First-principles data

## amorphous Ga-Zn mixed oxide with a molar Ga-to-Zn ratio of 2:1, 96 O atoms, defect-free quenched configuration #6
DFT (r2SCAN) results
remark: not checked against measurements; a learned potential made the glass
standard deviation of per-atom O 1s binding-energy shifts in the initial-state approximation: 0.35 eV
most negative O 1s core-level binding-energy shift from the average (initial-state approximation): -0.95 eV
highest O 1s binding energy shift from the atoms' average in the initial-state approximation: 0.83 eV